First-principles data

compound; symmetry; system; functional; result
CdZn3S2Te2; P3m1, No. 156; Sb-on-Te substitution (Sb_{Te}) (site 1 of 2), substituted fraction x = 1/8; r²SCAN+D4; substitutional energy 1.48 eV
Y6GaTe5; C2/m, No. 12; La-on-Y substitution (La_{Y}) (site 1 of 2), substituted fraction x = 1/18; PBEsol; DOS within ~0.4 eV of EF 0.425 states/eV per atom
HfZr2TiS8; P1, No. 1; Br-on-S substitution (Br_{S}) (site 8 of 8), substituted fraction x = 1/16; SevenNet-l3i5+D3(BJ) (machine-learned potential); substitutional energy -0.16 eV
Ga2Al4N3P3; Cm, No. 8; neutral vacant Al site (Va_{Al}) (site 2 of 4), 48 atoms per supercell; HSE06; "calculated largest energy gap near the Fermi level 0.865 eV; calculated ε(lowest unoccupied) − ε(highest occupied) 0.000 eV"
FeSb2O6(100) slab; P42/mnm, No. 136; 9.4 Å slab; LDA; "DOS within ~0.2 eV of EF 0.303 states/eV per atom; max. atomic spin moment ms 3.673 Bohr magnetons"
RuPtNi2Al4; P4mm; (110) surface, 4.2 Å film; r2SCAN; surface energy 1.83 J/m2
RbLiBr2; Immm, No. 71; -; r2SCAN; effective mass of electrons 0.39 m_e
CrAs2; Pnn2, No. 34; Ge-on-As substitution (Ge_{As}), substituted fraction x = 1/24; r2SCAN; "cell length a 5.451 Å; lattice parameter b 6.378 Å; c 3.066 Å; average distance from the impurity site to the 4 nearest atoms 2.539 Å; per-atom volume change ΔV/V0 0.097 %"